With transition-state theory on ωB97M-V//r2SCAN+rVV10, we obtain for Mo(CO)6 adsorbed on a full inhibitor layer of pivalic acid (bound by tBuCOOH + OH* → C5H9O2* + H2O; 2.8 per nm²) on OH-terminated amorphous SiO<sub>2</sub> (4.1 OH nm⁻²) (1.45 nm² periodic slab model) (remark: not checked against measurements; one patch of a glass that a learned potential made; the slab has a lower form; with estimated vibrations) an Arrhenius E<sub>des</sub> for intact molecular desorption at 250 °C of 0.49 eV, a base-10 logarithm of the rate constant for desorption of the intact molecule in s⁻¹ at 150 °C of 10.6, a base-10 logarithm of the rate constant for desorption of the intact molecule in s⁻¹ at 250 °C of 11.7 and a base-10 logarithm of the rate constant for desorption of the intact molecule in s⁻¹ at 350 °C of 12.5. With transition-state theory on r2SCAN+rVV10, we obtain for bis(ethylbenzene)molybdenum adsorbed on a full inhibitor layer of butanal (bound by butanal → C4H7O* + ½ H2; 4.0 per nm²), less one molecule per cell, on clean W(110) surface (1.48 nm² periodic slab model) (remark: not checked against measurements; with estimated vibrations) an Arrhenius E<sub>des</sub> for intact molecular desorption at 250 °C of 1.00 eV, a log10(ν<sub>des</sub> / s⁻¹) for desorption of the intact molecule at 250 °C of 18.4, a base-10 logarithm of the rate constant for desorption of the intact molecule in s⁻¹ at 150 °C of 6.5, a base-10 logarithm of the rate constant for desorption of the intact molecule in s⁻¹ at 250 °C of 8.8 and a base-10 logarithm of the rate constant for desorption of the intact molecule in s⁻¹ at 350 °C of 10.3. With transition-state theory on optB88-vdW//r2SCAN+rVV10, we obtain for MoF6 adsorbed on clean a-Al<sub>2</sub>O<sub>3</sub> surface (1.11 nm² periodic slab model) (remark: not checked against measurements; one patch of a glass that a learned potential made; the adsorbed molecule has a nearly broken bond) an Arrhenius E<sub>des</sub> for intact molecular desorption at 250 °C of 2.20 eV, a base-10 logarithm of the rate constant for desorption of the intact molecule in s⁻¹ at 150 °C of -8.3, a base-10 logarithm of the rate constant for desorption of the intact molecule in s⁻¹ at 250 °C of -3.3, a base-10 logarithm of the rate constant for desorption of the intact molecule in s⁻¹ at 350 °C of 0.1 and a base-10 logarithm of the rate constant for desorption of the intact molecule in s⁻¹ at 450 °C of 2.5. With transition-state theory on optB88-vdW//r2SCAN+rVV10, we obtain for HfCl4 adsorbed on a full inhibitor layer of acetylacetone (enol) (bound by Hacac + NH2* → C5H7O2* + NH3; 3.4 per nm²) on a-Si<sub>3</sub>N<sub>4</sub> surface bearing 4.3 NH<sub>2</sub> groups and 4.3 NH groups per nm² (1.16 nm² periodic slab model) (remark: not checked against measurements; one patch of a glass that a learned potential made; the slab has a lower form; with estimated vibrations) an Arrhenius E<sub>des</sub> for intact molecular desorption at 250 °C of 1.44 eV, a base-10 logarithm of the rate constant for desorption of the intact molecule in s⁻¹ at 150 °C of 1.6, a base-10 logarithm of the rate constant for desorption of the intact molecule in s⁻¹ at 250 °C of 4.9 and a base-10 logarithm of the rate constant for desorption of the intact molecule in s⁻¹ at 350 °C of 7.1. With transition-state theory on HSE06-D3(BJ)//r2SCAN+rVV10, we obtain for MoCl5 adsorbed on a full inhibitor layer of acetic acid (bound by AcOH + OH* → C2H3O2* + H2O; 6.7 per nm²) on OH-terminated amorphous HfO<sub>2</sub> (6.7 OH nm⁻²) (1.19 nm² periodic slab model) (remark: not checked against measurements; one patch of a glass that a learned potential made; with estimated vibrations) an Arrhenius E<sub>des</sub> for intact molecular desorption at 400 °C of 1.35 eV, a base-10 logarithm of the rate constant for desorption of the intact molecule in s⁻¹ at 250 °C of 6.1, a base-10 logarithm of the rate constant for desorption of the intact molecule in s⁻¹ at 400 °C of 9.0 and a base-10 logarithm of the rate constant for desorption of the intact molecule in s⁻¹ at 550 °C of 10.8. Calculations on tris(tert-butoxy)(hydroxy)silane adsorbed on clean Ru(0001) surface (1.01 nm² periodic slab model) with transition-state theory on rev-vdW-DF2//r2SCAN+rVV10 (remark: this method missed its lab check on desorption; crowded by its periodic images) yield an Arrhenius E<sub>des</sub> for intact molecular desorption at 250 °C of 1.35 eV, a base-10 logarithm of the rate constant for desorption of the intact molecule in s⁻¹ at 150 °C of 2.1, a base-10 logarithm of the rate constant for desorption of the intact molecule in s⁻¹ at 250 °C of 5.3, a base-10 logarithm of the rate constant for desorption of the intact molecule in s⁻¹ at 350 °C of 7.3 and a base-10 logarithm of the rate constant for desorption of the intact molecule in s⁻¹ at 450 °C of 8.8. With transition-state theory on rev-vdW-DF2//r2SCAN+rVV10, we obtain for bis(ethylcyclopentadienyl)ruthenium adsorbed on a full inhibitor layer of aniline (bound by aniline → C6H6N* + ½ H2; 2.6 per nm²) on bare Mo(110) (1.54 nm² cell) (remark: not checked against measurements; with estimated vibrations) an Arrhenius E<sub>des</sub> for intact molecular desorption at 250 °C of 0.57 eV, a base-10 logarithm of the rate constant for desorption of the intact molecule in s⁻¹ at 150 °C of 11.4 and a base-10 logarithm of the rate constant for desorption of the intact molecule in s⁻¹ at 250 °C of 12.7. Calculations on MoCl5 adsorbed on a full inhibitor layer of pyrrole (bound by pyrrole → C4H4N* + ½ H2; 3.9 per nm²) on bare TiN(100) (1.78 nm² cell) with transition-state theory on rev-vdW-DF2//r2SCAN+rVV10 (remark: not checked against measurements; with estimated vibrations) yield an Arrhenius E<sub>des</sub> for intact molecular desorption at 400 °C of 1.52 eV, a base-10 logarithm of the rate constant for desorption of the intact molecule in s⁻¹ at 250 °C of 4.6, a base-10 logarithm of the rate constant for desorption of the intact molecule in s⁻¹ at 400 °C of 7.9 and a base-10 logarithm of the rate constant for desorption of the intact molecule in s⁻¹ at 550 °C of 9.9.